Task: estimate the r²SCAN result for the Sr_{Hf}–Y_{Hf} complex in orthorhombic HfO2 (hafnium dioxide) in Pca21, no. 29.
Answer: association energy (Sr_{Hf}^× + Y_{Hf}′ -> (Sr_{Hf}–Y_{Hf})′, energy cost of separating the pair) 0.18 eV and association energy (Sr_{Hf}′′ + Y_{Hf}′ -> (Sr_{Hf}–Y_{Hf})′′′, energy cost of separating the pair) -0.31 eV